Computed values

r2SCAN+rVV10 run on (2×1)-reconstructed Ge(100) with one H on every dimer atom after H→F exchange of 1.6 per nm², reaction H(surface) + HF(g) → F(surface) + H2(g), 1.28 nm² cell (remark: this method missed its lab check on metals) finished: avg. reaction energy, zero to current coverage = -0.39 eV, avg. reaction energy, initial coverage 0.8 nm⁻², final coverage as stated = -0.38 eV